DFT results

* Hg<sub>5</sub>ZnSTe<sub>5</sub> (No. 156): r2SCAN+rVV10 energy of formation -0.20 eV per atom
* WPt<sub>6</sub>Ga (No. 123): HSE calculated band gap 0.00 eV
* LuCuHgAs<sub>2</sub> (No. 156): PET-MAD-S 1.6 (machine-learned potential) bulk modulus 66 GPa
* Li<sub>2</sub>Ga<sub>2</sub>SiS<sub>6</sub> (No. 9), in the Li<sub>2</sub>In<sub>2</sub>SiS<sub>6</sub> lattice: r²SCAN calculated band gap 2.89 eV